DFT results

Q: What does PET-MAD-S 1.6+D3(BJ) (machine-learned potential) give for Sb3AsSe8 [Cm]?
A: The frequency of the highest optical mode at Γ in the computed cell is 265.0 cm⁻¹ and the E_mix (ref. AsSe2 and SbSe2, both C2/m) is 4.717 meV atom⁻¹.

Task: estimate the PET-MAD-S 1.6 (machine-learned potential) result for Sn3PbSSe2Te [I4/mmm, tetragonal].
Answer: frequency of the highest optical mode at Γ in the computed cell 191.5 cm⁻¹

Task: estimate the rigid-ion Morse (force field) result for SnSiO4 [I41md, tetragonal].
Answer: frequency of the highest optical mode at Γ in the computed cell 994.3 cm⁻¹

Q: What does MACE-MPA-0 (machine-learned potential) give for MgZn5B2N6 [I4/mmm, tetragonal]?
A: The frequency of the highest optical mode at Γ in the computed cell is 1715 cm⁻¹ and the E_mix (ref. Mg3BN3 and Zn3BN3, both P4/mmm) is -2.644 meV atom⁻¹.

Task: estimate the PET-OMat-S (machine-learned potential) result for Hf3Ti3Ni4Zn2 [I4/mmm].
Answer: frequency of the highest optical mode at Γ in the computed cell 242.9 cm⁻¹

Task: estimate the PET-OMat-S (machine-learned potential) result for VWIr2 [Imma].
Answer: frequency of the highest optical mode at Γ in the computed cell 287.3 cm⁻¹

Q: What does PET-MAD-S 1.6 (machine-learned potential) give for Pb6S2Te3Se [C2, monoclinic]?
A: The frequency of the highest optical mode at Γ in the computed cell is 165.1 cm⁻¹.

Task: estimate the PET-OMat-S (machine-learned potential) result for SnPb7S2Se2Te4 [I4mm].
Answer: frequency of the highest optical mode at Γ in the computed cell 181.8 cm⁻¹

Q: What does MACE-MPA-0 (machine-learned potential) give for CoAg3Ti2Al2 [C222, orthorhombic]?
A: The frequency of the highest optical mode at Γ in the computed cell is 287.7 cm⁻¹.

Task: estimate the SevenNet-l3i5 (machine-learned potential) result for Bi4SO3Te2 [C222, orthorhombic].
Answer: frequency of the highest optical mode at Γ in the computed cell 396.0 cm⁻¹

Task: estimate the rev-vdW-DF2 result for Ge2O3 [R-3, rhombohedral].
Answer: frequency of the highest optical mode at Γ in the computed cell 668.1 cm⁻¹, median photon energy hν for optical transitions 7.117 eV and hole effective mass m_h* harmonically averaged over directions 0.902 m_0

Q: What does PET-OMat-S (machine-learned potential) give for Au4Sn3Sb [Pmm2, orthorhombic]?
A: The frequency of the highest optical mode at Γ in the computed cell is 118.5 cm⁻¹.

Q: What does MACE-MPA-0 (machine-learned potential) give for BaCu2PdO4 [Ama2]?
A: The frequency of the highest optical mode at Γ in the computed cell is 499.7 cm⁻¹.

Q: What does MACE-MPA-0+D3(BJ) (machine-learned potential) give for Cs4BiSbO5 [Cm, monoclinic]?
A: The frequency of the highest optical mode at Γ in the computed cell is 658.8 cm⁻¹.

Task: estimate the CHGNet 0.3.0 (machine-learned potential) result for Ca3Nb2O8 [C2/m, monoclinic].
Answer: frequency of the highest optical mode at Γ in the computed cell 818.6 cm⁻¹

Task: estimate the DFT-PBEsol result for K2In3 [I4/mmm, tetragonal].
Answer: frequency of the highest optical mode at Γ in the computed cell 216.6 cm⁻¹

Task: estimate the DFT-PBEsol result for rock-salt MgS [Fm-3m].
Answer: frequency of the highest optical mode at Γ in the computed cell 306.6 cm⁻¹

Task: estimate the PET-MAD-S 1.6 (machine-learned potential) result for LaPt2Au2 [Immm, orthorhombic] (remark: doubtful: it relaxed to a cell whose proportions differ from the given one's by over 8%).
Answer: frequency of the highest optical mode at Γ in the computed cell 185.4 cm⁻¹ and E_mix (ref. LaAu4 and LaPt4, both I4/mmm) -2.051 meV atom⁻¹

Q: What does SevenNet-l3i5 (machine-learned potential) give for Mn4Co6SiGe [Amm2, orthorhombic]?
A: The frequency of the highest optical mode at Γ in the computed cell is 353.2 cm⁻¹ and the E_mix (ref. Mn2Co3Si and Mn2Co3Ge, both Cmmm) is 6.318 meV atom⁻¹.

Q: What does PET-MAD-S 1.6 (machine-learned potential) give for ZrGe2N4 [I-42d]?
A: The frequency of the highest optical mode at Γ in the computed cell is 816.5 cm⁻¹.

Q: What does PET-MAD-S 1.6+D3(BJ) (machine-learned potential) give for Fr4Na3AgS4 [C2/m, monoclinic]?
A: The frequency of the highest optical mode at Γ in the computed cell is 308.2 cm⁻¹ and the E_mix (ref. FrAgS and FrNaS, both Cmcm) is -1.101 meV atom⁻¹.

Task: estimate the MACE-MPA-0 (machine-learned potential) result for Pt3RhAl4 [Im-3m, cubic].
Answer: frequency of the highest optical mode at Γ in the computed cell 271.1 cm⁻¹

Task: estimate the DFT-PBEsol result for Ca4MnHgO6 [C2/m, monoclinic].
Answer: frequency of the highest optical mode at Γ in the computed cell 446.0 cm⁻¹ and highest spin magnetic moment among all atomic sites 3.999 μB

Task: estimate the PET-OMat-S (machine-learned potential) result for Ge4P5N3 [R3].
Answer: frequency of the highest optical mode at Γ in the computed cell 715.2 cm⁻¹